Compound  Case  Method  Remark  Result
IrCl* + H* → Ir* + HCl* on the Si-terminated IrSi(011) surface (lattice parameters b < a < c)  -  RPBE//rev-vdW-DF2  this method puts whole depositions too far uphill  reaction energy (each species adsorbed separately) 1.30 eV
clean Si(001)-2×1, strained by +3.0% in its plane  reaction 2 P (top layer) → P2(g) + a dimer vacancy (desorption of a group V dimer) at the two atoms of one dimer (bare P and bare P), 2.51 nm² cell  RPBE//r2SCAN+rVV10  not checked against measurements  reaction energy (to the separated products) 4.01 eV
CHCHCHC* + O* -> CCHCHC* + OH* on Rh (111)  -  r2SCAN+rVV10//rev-vdW-DF2  not checked against measurements; the slab's lower magnetic state isn't used  reaction energy (each species adsorbed separately) -0.03 eV
cyclo[CH(SiCl2)CHCHCHCH]* to cyclo[CH(SiCl)CHCHCHCH]* + Cl* over Ru/Si-terminated CsCl-type RuSi(110)  -  optB88-vdW//rev-vdW-DF2  not checked against measurements  reaction energy (each species adsorbed separately) 0.39 eV
unpassivated Ir(111) surface  reaction CoCp(CO)2 → Co(C5H5)(CO)* + CO* (dissociative adsorption), surface cell area 1.02 nm²  RPBE//r2SCAN+rVV10  not checked against measurements  reaction energy (from the separated reactants to the product, at the best site found) -1.38 eV
OCHC(O)O* + O* -> OC(O)CO* + OH* on Cu (111)  -  rev-vdW-DF2  not checked against measurements  reaction energy (each species adsorbed separately) 0.10 eV
W(110) with 5.3 Cl/nm² on the terrace  etch step *WOCl3 + *Cl → WOCl4(g) (the W is an adatom, and takes Cl from the terrace), surface unit cell of 1.13 nm²  rev-vdW-DF2//r2SCAN+rVV10  not checked against measurements  reaction energy (to the separated products) 4.78 eV; reaction energy (to the adsorbed products, before desorption) 0.64 eV; desorption energy of the gaseous product 4.14 eV
clean (0001) facet of Ru  reaction HfCpCl3 → Hf(C5H5)Cl2* + Cl* (HfCpCl3 = trichloro(cyclopentadienyl)hafnium) at a full inhibitor layer of aniline (bound by aniline → C6H6N* + ½ H2; 1.9 per nm²), less one molecule per cell,, 1.57 nm² surface unit cell  r2SCAN+rVV10  not checked against measurements  reaction energy (from the separated reactants to the adsorbed products) -3.06 eV
C2H4(a) → CH2CH(a) + H(a) on the Si-terminated (111) face of NiSi2  -  RPBE//rev-vdW-DF2  not checked against measurements  reaction energy (each species adsorbed separately) 0.35 eV
splitting of surface-bound CH3N(CH3)NH into surface-bound N(CH3)2 and NH on the nitrogen-terminated (10-11) face of the epsilon phase of TaN  -  rev-vdW-DF2  not checked against measurements  reaction energy (each species adsorbed separately) -2.44 eV
H-covered Si(111)  reaction H(g) + H* → H2(g) (abstraction by a radical) at a surface Si atom, 1.15 nm² cell  HSE06-D3(BJ)//r2SCAN+rVV10  not checked against measurements  reaction energy (from the separated reactants to the separated products) -1.10 eV; reaction energy (from the separated reactants to the adsorbed products, before desorption) -1.15 eV; desorption energy of the gaseous product 0.05 eV
α-cristobalite SiO2(101) with 4.9 Si-H per nm²  reaction HfCl4 → HfCl3* + Cl* (opening one of the surface's Si-O bonds), 1.63 nm² cell  HSE06-D3(BJ)//r2SCAN+rVV10  not checked against measurements  reaction energy (from the separated reactants to the adsorbed products) 0.44 eV
TiN(111) ending in a complete oxygen layer at the would-be nitrogen sites, with every third O atom bonded to H  reaction O-H* + Ru(EtCp)(NC4H4) → O-Ru(EtCp)* + pyrrole (Ru(EtCp)(NC4H4) = (ethylcyclopentadienyl)(pyrrolyl)ruthenium), 0.93 nm² surface unit cell  RPBE//r2SCAN+rVV10  not checked against measurements  reaction energy (from the separated reactants to the separated products) 0.73 eV
the reaction Nb(CH2)(CH3)* → Nb(CH3)* + CH2* on Si-terminated NbSi2(10-12)  -  optB88-vdW//rev-vdW-DF2  this method puts whole depositions too far uphill  reaction energy (each species adsorbed separately) -0.07 eV
amorphous Ta2O5 surface bearing 4.7 OH groups per nm²  reaction O-[C5H13O2Si]* + Hf(NMe2)4 → O-Hf(NMe2)3* + [C5H13O2Si]NMe2 (Hf(NMe2)4 = tetrakis(dimethylamido)hafnium) at a full inhibitor layer of trimethoxy(propyl)silane (bound by Si(nPr)(OMe)3 + H* → SiC5H13O2* + CH4O; 1.6 per nm²), 1.27 nm² surface unit cell  HSE06-D3(BJ)//r2SCAN+rVV10  not checked against measurements; one patch of a glass that a learned potential made; other bonds change too; the separated products may be too high; the slab has a lower form  reaction energy (from the separated reactants to the separated products) 0.05 eV
α-Al2O3(0001) slab with a fluorinated surface holding 15.3 F per nm²  ligand transfer F* + AlCl3 → Cl* + AlFCl2, which hands Cl to a top Al atom (originally bonded to 3 O and 3 F), surface unit cell of 1.37 nm²  r2SCAN+rVV10  not checked against measurements; a surface atom is also pulled from its site; the product has a lower form  reaction energy (from the separated reactants to the separated products) 2.63 eV; desorption energy of the gaseous product 1.77 eV
reaction H2O* + O* → 2 OH* on Al-terminated θ-CuAl2(001)  -  RPBE//rev-vdW-DF2  not checked against measurements  reaction energy (each species adsorbed separately) -0.20 eV
amorphous MoO3 with an OH density of 4.1 nm⁻², as a model of native Mo oxide  reaction [C6H6N]* + HfCl4 → Cl* + [C6H6N]HfCl3 at a full inhibitor layer of aniline (bound by aniline + OH* → C6H6N* + H2O; 2.7 per nm²), less one molecule per cell,, 1.46 nm² surface unit cell  HSE06-D3(BJ)//r2SCAN+rVV10  not checked against measurements; a structure isn't fully relaxed; one patch of a glass that a learned potential made  reaction energy (from the separated reactants to the separated products) 1.12 eV
HCO(a) → CO(a) + H(a) on the Si-terminated (111) face of CoSi2  -  optB88-vdW//rev-vdW-DF2  not checked against measurements  reaction energy (each species adsorbed separately) -0.53 eV
NiAl(110), Al/Ni-terminated: CN* → C* + N*  -  optB88-vdW//rev-vdW-DF2  not checked against measurements  reaction energy (each species adsorbed separately) 0.14 eV
CH3CH(CH)NC(CH3)N(ads) → CH3CH(C)NC(CH3)N(ads) + H(ads) on the Co(0001) surface  -  rev-vdW-DF2  not checked against measurements  reaction energy (each species adsorbed separately) -0.21 eV
MoCl4(ads) → MoCl3(ads) + Cl(ads) on the Mo(111) surface  -  rev-vdW-DF2  this method puts whole depositions too far uphill  reaction energy (each species adsorbed separately) -2.11 eV
the reaction CH3CO* → CH3* + CO* on Pt(111)  -  RPBE//rev-vdW-DF2  not checked against measurements  reaction energy (each species adsorbed separately) -0.55 eV
AlCl2I(a) → AlClI(a) + Cl(a) on the Al-terminated (110) face of Al3Ti  -  r2SCAN+rVV10//rev-vdW-DF2  this method puts whole depositions too far uphill  reaction energy (each species adsorbed separately) 0.17 eV
reaction Ti(N(CH3)2)3(Cp)* → Ti(cyclo[CCHCHCHCH])(N(CH3)2)3* + H* on Si-terminated C54-TiSi2(111)  -  rev-vdW-DF2  this method puts whole depositions too far uphill; the surface itself rearranges  reaction energy (each species adsorbed separately) -0.01 eV
amorphous HfO2 with 6.7 OH per nm²  reaction O-H* + HfCp(NMe2)3 → O-Hf(C5H5)(NMe2)2* + HNMe2 (HfCp(NMe2)3 = (cyclopentadienyl)tris(dimethylamido)hafnium) at a full inhibitor layer of butylamine (bound by BuNH2 + OH* → C4H10N* + H2O; 4.2 per nm²), less one molecule per cell,, 1.19 nm² cell  HSE06-D3(BJ)//r2SCAN+rVV10  not checked against measurements; a surface atom is drawn up, over an unknown barrier; one patch of a glass that a learned potential made  reaction energy (from the separated reactants to the adsorbed products) -0.05 eV
the reaction CH2NH* → CH2N* + H* on Al/Rh-terminated RhAl(110)  -  RPBE//rev-vdW-DF2  not checked against measurements  reaction energy (each species adsorbed separately) -0.28 eV
hybrid organosilica glass (SiCOH) with CH2 substituted for one in four bridging oxygens (simulation cell Si32C16O48H32)  reaction Si-C + HF → Si-F + H-C of one molecule with one Si-C bond, attack at the Si of one SiO2C2 unit, 1.86 Å bond taken as typical, leaving C attached to 2 H and 2 Si at 107°, 110° and 115° to this bond  rev-vdW-DF2 on r2SCAN+rVV10 geometries  the same calculation in r2SCAN+rVV10 missed its lab check on reaction energies; the glass is a bond-switching model  reaction energy (from the free gas and the empty glass, negative if favourable) -0.51 eV
otherwise hydrogen-terminated Ge(001) 2x1 surface  reaction SiH2Cl* + H* → SiH2* + HCl(g) (elimination from an adsorbed fragment; the group's Cl leaves with the other site's H) at neighbouring atoms of two dimers in one row (Ge-SiH2Cl and Ge-H), surface cell area 2.56 nm²  r2SCAN+rVV10  not checked against measurements  reaction energy (to the separated products, at the best site found) 1.89 eV
reaction AlH2(Me-amd)* → AlH2* + Me-amd* on Al-terminated RuAl(100)  Me-amd: N,N'-dimethylacetamidinate  optB88-vdW//rev-vdW-DF2  this method puts whole depositions too far uphill  reaction energy (each species adsorbed separately) -0.04 eV
BN* + * → B* + N* on Al/Sc-terminated Al3Sc(111), with * a surface site  -  RPBE//rev-vdW-DF2  not checked against measurements; the surface itself rearranges; an adsorbed atom has sunk below the surface  reaction energy (each species adsorbed separately) 0.48 eV
a-InGaZnO4 slab with a surface OH concentration of 6.9 per nm²  reaction O-H* + AlMe2(OiPr) → O-AlMe(OiPr)* + CH4 (first ligand exchange), 1.16 nm² surface cell  HSE06-D3(BJ)//r2SCAN+rVV10  not checked against measurements; one patch of a glass that a learned potential made  reaction energy (from the separated reactants to the separated products) -3.64 eV; reaction energy (from the separated reactants to the adsorbed products, before desorption) -3.81 eV; desorption energy of the gaseous product 0.17 eV